Simulation summary

## Hf1 Se6 Sn2 in C2/m, No. 12, atomically thin sheet, 1-layer slab
PBEsol results
remark: doubtful: it includes the strain energy of another functional's geometry
formation energy: -0.65 eV per atom

## GeSi2 in P3m1, Sb substituting for Ge (site 1 of 4), 1 in 12
PET-OMat-S (machine-learned potential) results
substitution energy: 0.90 eV

## As3 Cd4 Cs1 in R-3m, No. 166, neutral As vacancy (4-fold site), simulation box of 32 atoms
PBEsol results
density of states within about 0.4 eV of the Fermi level: 0.130 states/eV per atom

## Cu1 O4 Sn3 in P4mm, No. 99, Bi on the Cu site, 1 of 4 replaced
LDA results
substitution energy: -1.11 eV